DFT results

TASK gives an N vacancy near the interface of SiO2 on GaN(1-100) (1.8 Å into the GaN from interface 2, at a site bonded to 4 Ga) (remark: one site in one model; a metastable level in HSE06; the defect moves or rebonds away from this site; its rebonding leaves an atom further out short of a bond; not converged with the cell's size; a charge may be bound only by the small cell; the same calculation in HSE06 missed its lab check) an ε(+3/+2) − E_VBM, GaN of 1.44 eV.

DFT-HSE06 gives Si on Ga's site with added H near the interface of Al2SiO5 on GaN(0001) (3.5 Å into the GaN from interface 1, the Ga face, (0001), of GaN against Al2SiO5) (remark: one site in one model; the passivant doesn't stay bonded at the defect; this method missed its lab check) an ε(+2/0) − E_VBM, GaN of 2.42 eV.

HISS gives Ge on Ga's site with added H near the interface of Si3N4 on the polar faces of GaN (3.2 Å into the GaN from interface 1, the Ga face, (0001), of GaN against Si3N4) (remark: one site in one model; the passivant doesn't stay bonded at the defect; the same calculation in HSE06 missed its lab check) an ε(+2/0) − E_VBM, GaN of 3.07 eV.